Calculated properties

formula & system & functional & remark & relative energy vs. surface O [eV] \\
\hline
interstitial oxygen just below the palladium (111) surface & 6 O* per cell, areal density 10.1 nm⁻², weakest-binding one moved to its minimum-energy site 2.15–4.3 Å under the surface, other O* staying adsorbed & rev-vdW-DF2 & this method missed its lab check on pure metals & 0.77 \\